First-principles data

## tetragonal Ni6SnTeSe (I4mm, No. 107)
r²SCAN+rVV10 results
remark: the magnetic order is undecided
largest local moment: 0.23 μB
net magnetization: 0.02 T
absolute DOS spin polarization at EF: 18 %
lowest energy among non-FM spin configurations, referenced to FM: 0.0 meV per magnetic atom